Simulation summary

- amorphous In-Ga-Zn-O (In:Ga:Zn = 2:2:1), Zn atom (bonded to 4 O; 3.56 Å from the defect) at interstitial H (charge +1; as a hydroxyl; nearest metals Ga at 2.4 Å, In at 2.6 Å, In at 2.7 Å, In at 3.0 Å and Ga at 3.3 Å): HSE06 on r2SCAN geometries (remark: such values missed their lab check; a learned potential made the glass; includes a lasting rearrangement of the glass; the sign means little, as η is near 1) ⁶⁷Zn NMR quadrupolar coupling parameter C_Q -19.5 MHz
- amorphous Al2O3 with 7.2 OH per nm², carrying the product of O-H* + RuO4 → O-RuO3(OH)*, H2 adsorbed, 1.11 nm² cell: transition-state theory on optB88-vdW//r2SCAN+rVV10 (remark: not checked against measurements; one patch of a glass that a learned potential made; the slab has a lower form) Arrhenius desorption activation energy of the intact molecule at 250 °C 0.04 eV, lg(k_des/s⁻¹), molecular desorption, T = 150 °C 12.5, lg(k_des/s⁻¹), molecular desorption, T = 250 °C 12.6, lg(k_des/s⁻¹), molecular desorption, T = 350 °C 12.7, lg(k_des/s⁻¹), molecular desorption, T = 450 °C 12.7
- β-Si3N4(0001) terminated by 6.0 NH2 and 6.0 NH per nm², after substitution of 4.0 NH2 per nm² by Cl, cell area 1.50 nm²: HSE06//r2SCAN+rVV10 E_VBM − E_vac for the upper half of the slab -6.45 eV, CBM of the slab's upper half vs. vacuum -0.82 eV
- SiMe4 adsorbed on α-quartz SiO2(0001) with 9.7 geminal silanols per nm², non-dissociative adsorption, θ = 0.70 nm⁻²: r2SCAN+rVV10 (remark: this method missed its lab check) ΔE_ads (negative means binding) -0.35 eV
- Sn_Al at the Σ3 (112)[1-10] STGB in CsCl-type NiAl, solute coverage of one atom per 0.80 nm²: r2SCAN (remark: not checked against measurements) change in Griffith work of interfacial separation per solute atom (Rice-Wang, negative if embrittling), solute at the energetically preferred site on either fracture surface -1.71 eV, W_sep(segregated) − W_sep(clean), solute at the lowest-energy site on either fracture surface -0.34 J m⁻², surface segregation energy from a substitutional site in bulk NiAl, solute at its most stable site on either fracture surface (negative if bound) -2.04 eV
- unpassivated MgO(100) surface, etch step *Mg + *OH + HCl(g) → *Mg-Cl + H2O(g) (HCl turning OH into H2O; once the site has reacted with 1 HCl), in-plane cell area of 1.41 nm²: r2SCAN+rVV10 (remark: not checked against measurements) forward barrier from the adsorbed state 1.05 eV, ΔE_TS vs. isolated reactants 0.28 eV, largest forward energy span between any two states of the reaction profile, including desorption 1.35 eV
- I dissociation step SiI3OC(CH3)(CHC(CH3)(O))(ad) → SiI2OC(CH3)(CHC(CH3)(O))(ad) + I(ad) on the Si-terminated PtSi(011) slab (bulk cell with b < a < c): RPBE//rev-vdW-DF2 (remark: the barrier may be too low, as DFT didn't follow the whole path) E_TS relative to the gas-phase reactant -0.82 eV
- amorphous Ga-Zn oxide (Ga:Zn = 1:2), O atom (bonded to 1 Ga and 2 Zn; 3.09 Å from the defect) at an O vacancy (charge 0; the missing O was bonded to 1 Ga and 2 Zn; nearest metals Zn at 1.4 Å, Ga at 1.5 Å, Zn at 2.2 Å, Ga at 3.2 Å and Ga at 3.5 Å): HSE06 on r2SCAN geometries (remark: such values missed their lab check; a learned potential made the glass) ¹⁷O C_Q -3.16 MHz
- aluminum (Al) (Fm-3m), isolated 1.15 nm thick (111) slab, slab of 5 atomic layers, ordered F adlayer (7.3 atoms/nm²) on the top surface: r2SCAN (remark: not checked against measurements) adsorption energy per F atom relative to ½ F2 (negative = bound, no ZPE) -4.23 eV
- gas-phase reaction AlF3(NHMe2) → AlF3 + HNMe2: CCSD(T)//PBE0-D3(BJ) bond dissociation enthalpy, ΔH_298 187.6 kJ mol⁻¹
- amorphous In-Zn mixed oxide with a molar In-to-Zn ratio of 5:1, O atom (bonded to 3 In and 1 Zn; 3.38 Å from the defect) at an O vacancy holding two H (charge +2; as one H on metal and a hydroxyl; the missing O was bonded to 3 In; nearest metals In at 2.1 Å, In at 2.1 Å, In at 2.3 Å, In at 3.4 Å and In at 3.6 Å): r2SCAN (remark: not checked against measurements; a learned potential made the glass; includes a lasting rearrangement of the glass; without the cell's charged background, about 0.2 eV higher per unit of positive charge; with the core hole its sign may differ) O 1s binding energy shift without final-state effects, relative to the O average in the defect-free film -0.38 eV, ΔE_B(O 1s, initial state) with respect to the same site in the defect-free cell 0.12 eV
- amorphous InGaZnO4 of low density (4.75 g/cm³), O atom (bonded to 1 In, 1 Ga and 1 Zn; 3.56 Å from the defect) at an O vacancy holding two H (charge 0; as two H on metals; the missing O was bonded to 2 In, 1 Ga and 1 Zn; nearest metals In at 2.0 Å, Ga at 2.3 Å, In at 2.5 Å, Zn at 2.5 Å and Zn at 3.4 Å): r2SCAN (remark: not checked against measurements; a learned potential made the glass; with the core hole its sign may differ) O 1s binding energy shift without final-state effects, relative to the O average in the defect-free film 0.33 eV, ΔE_B(O 1s, initial state) with respect to the same site in the defect-free cell 0.00 eV
- the reaction Al(C2H5)Cl2* → Al(C2H5)Cl* + Cl* on Al/Sc-terminated Al3Sc(111): RPBE//rev-vdW-DF2 E_a from the adsorbed reactant 0.08 eV, E_TS relative to the gas-phase reactant -0.65 eV
- cubic boron phosphide, interstitial As atom (As(i)), defect charge -1, concentration 1e20 cm⁻³, carrier-phonon scattering not included: HSE06 (partly with r2SCAN force constants) + T-matrix and Boltzmann transport (remark: the same calculation in r2SCAN missed its lab check on dopants that give free carriers; from a small supercell, whose images affect the defect strongly) average phonon-defect scattering rate at 1.5 THz 0.35 ns⁻¹, average phonon-defect scattering rate at 2 THz 1.3 ns⁻¹, average phonon-defect scattering rate at 3 THz 13 ns⁻¹, average phonon-defect scattering rate at 4 THz 250 ns⁻¹, average phonon-defect scattering rate at 6 THz 170 ns⁻¹, average phonon-defect scattering rate at 8 THz 150 ns⁻¹
- first transition state in the aqueous cleavage of the B-O bond of B(OH)F-OSi(OH)3 (a cluster model of borosilicate glass) by HF, 3 further explicit waters, etchant at 1 mol/L, associative path; at this point: B-F forms and H transfer: ωB97M-V/SMD//B3LYP-D4 WBI(B–O_leaving) 0.91, intrinsic atomic orbital partial charge on the central boron atom 1.00 e, charge of the departing O atom in the intrinsic atomic orbital basis -0.90 e, Wiberg index of the developing B···F bond 0.24
- the aqueous equilibrium [MoO4]²⁻ + C6H8O7 ⇌ [MoO2(C6H5O7)(OH)]²⁻ + H2O, ligand, in any protonation state: citrate: r2SCAN-D4/SMD//B3LYP-D4 with no outer waters (remark: not checked against measurements, and ωB97M-V/SMD's mean absolute error on binding constants is 8.1 log units) common logarithm of the reaction equilibrium constant at 25 °C 15.5
- polar orthorhombic Hf0.5Zr0.5O2 (space group 29) with a cation-site Ge fraction of 6.25%, -3% biaxial strain relative to the polar phase's (001) plane, lowest-energy orientation for this phase, one Hf15Zr15Ge2O64 SQS cell: r2SCAN (remark: not checked against measurements) shortest pseudocubic lattice parameter 4.878 Å, intermediate-length cell edge in the pseudocubic setting 5.143 Å, longest pseudocubic lattice parameter 5.351 Å
- bare W(110), reaction WF6 → WF5* + F* (dissociative adsorption), 1.13 nm² cell: r2SCAN+rVV10 (remark: this method missed its lab check on barriers; a barrierless path may exist) E_a (relative to the adsorbed state) 0.09 eV, energy of the transition state above the separated reactants -2.10 eV, E_a,rev 1.60 eV
- gas-phase dissociative ionization e⁻ + SiCpH → SiCp⁺ + H + 2 e⁻: CCSD(T)//ωB97X-D3(BJ) (remark: not checked against measurements) reaction threshold energy from thermochemistry at 0 K 8.07 eV
- gas-phase reaction NH2CH2CH2NH2 → CH2CH2NH2 + NH2: RPBE//PBE0-D3(BJ) (remark: not checked against measurements) enthalpy of reaction at 298 K 316.7 kJ mol⁻¹
- wurtzite GaN (P63mc), Si on N's site, net spin 2 μB at charge +1 and 1 μB at charge 0: HSE06 (remark: one charge is never the lowest (negative U); the same atoms are lower as another defect) configuration coordinate displacement ΔQ for the +1/0 transition 1.55 amu^½ Å, largest atomic displacement between the +1 and 0 charge states 0.10 Å
- a free-standing (111) film of 5 cation layers cut from polar orthorhombic (Pca21) ZrO2, polar axis c, with 1 NH3 taken up on each face per 46 Å² cell: r2SCAN+rVV10 (remark: not checked against measurements) ratio of mid-film to bulk polar displacement along the bulk polar direction 73 %, magnitude of the in-plane relative cation–anion displacement in the middle of the slab 0.211 Å, polar shift of the cation sublattice against the anion sublattice at the slab center, toward the positive face 0.067 Å
- MoS2 multilayer with 3 layers ordered AbA, CaC, AbA from bottom to top, planes listed from the bottom, A/B/C for anions, vertical displacement field given as D/ε0, positive values point upward, atomic coordinates frozen: HSE06 on r2SCAN+rVV10 geometries (remark: not checked against measurements) theoretical band gap E_g under a -2 V/nm external electric field 1.352 eV, theoretical band gap E_g under a 0 V/nm external electric field 1.587 eV, theoretical band gap E_g under a 2 V/nm external electric field 1.352 eV
- Si(111), with one H on each top Si atom, etch step (*Si)SiF3 + HF(g) + H2O(g) → *SiH + H2O(g) + SiF4(g) (HF breaking the last Si-Si back bond, with H2O as the proton's relay; once the site has reacted with 2 HF), 1.15 nm² cell: HSE06-D3(BJ)//r2SCAN+rVV10 with a CCSD(T) cluster correction (remark: not checked against measurements; a better way to the gas may need less; the product probably lies well above its usual form) energy to desorb both gaseous products 0.46 eV
- amorphous In-Ga-Zn-O (In:Ga:Zn = 3:1:2), In atom (bonded to 5 O and 1 H; to 6 O without the defect; 2.08 Å from the defect) at an O vacancy holding one H (charge -1; as H on metal; the missing O was bonded to 3 In and 1 Zn; nearest metals In at 1.7 Å, In at 2.1 Å, In at 2.5 Å, In at 2.7 Å and Zn at 3.7 Å): r2SCAN (remark: such values missed their lab check, which had only other elements; a learned potential made the glass; it may ionize in a larger cell; metals trap two of the electrons, and in HSE06 such forms are almost never as stable as charge +1) nuclear quadrupole interaction constant C_Q(¹¹⁵In) -174 MHz, EFG tensor asymmetry 0.89
- 7.6×10²⁰ cm⁻³ Sb-doped SiC (polytype 3C, F-43m, Si-site dopant fraction 1.56%), neutral dopants in a periodic supercell, undoped r2SCAN lattice parameters, without SOC: r2SCAN (remark: not checked against measurements) Fermi level position above the CBM 0.417 eV
- ReH⁻ formation by gas-phase elimination of atomic H from ReH2⁻: ωB97M-V//ωB97X-D3(BJ) (remark: not checked against measurements) energy of dissociation at 0 K 3.29 eV
- Ru(0001) (clean surface), reaction [C4H7O]* + Ru(PhEt)(Et-chd) → [C4H7O]Ru(PhEt)* + Et-chd (Ru(PhEt)(Et-chd) = (1-ethyl-1,4-cyclohexadiene)(ethylbenzene)ruthenium) at a full inhibitor layer of butanal (bound by butanal → C4H7O* + ½ H2; 3.8 per nm²), supercell area of 1.57 nm²: optB88-vdW//r2SCAN+rVV10 (remark: not checked against measurements) ΔE_rxn (separated reactants → separated products) 1.05 eV
- Pt(111) with 0.9 Cl per nm² on its terrace, etch step *PtCl3 + *Cl → PtCl4(g) (the Pt is an adatom, and takes Cl from the terrace), 1.07 nm² cell: r2SCAN+rVV10 (remark: not checked against measurements; its electronic state is in doubt; the open-shell product is less sure) energy of reaction with the products at infinite separation 4.96 eV, E_des of the gaseous product 4.88 eV, desorption energy of the gaseous product relative to its most stable adsorbed state found 4.95 eV
- magnesium–antimony neutral-atom pair in isolation, lowest state found, E(AB) − E(A) − E(B): scalar-relativistic r2SCAN (remark: not checked against measurements) interaction energy at a separation of 1.2 Å 46.31 eV, interaction energy at a separation of 1.3 Å 31.99 eV, interaction energy at a separation of 1.4 Å 22.55 eV, interaction energy at a separation of 1.5 Å 16.11 eV, interaction energy at a separation of 1.6 Å 11.35 eV, interaction energy at a separation of 1.8 Å 5.259 eV
- F/Mo(110) with 28.6 F atoms nm⁻² adsorbed on the originally clean surface, cell area 0.84 nm²: r2SCAN+rVV10 (remark: a rebuilt layer, which a real surface needn't reach) broken back-bond count per simulation cell 18
- gaseous SiCl2Br, name: bromodichlorosilyl radical: r2SCAN-D4//ωB97X-D3(BJ) (remark: not checked against measurements) vertical ionisation energy (VIE) 9.01 eV, electron affinity at the fixed neutral geometry 1.77 eV, AEA 2.77 eV, anion VDE 3.53 eV